Formula	Space group	Functional	Energy of formation [eV/atom]
CsSr7Ni12	P3m1	r²SCAN+rVV10	0.05
BiO2H2F	Pmmn, no. 59	r²SCAN+D4	-1.48
CdCuLiSiSe2S2	Pc, no. 7	r²SCAN+rVV10	-0.78
Sr2BaGeI2	C2/m, no. 12	r²SCAN+rVV10	-1.37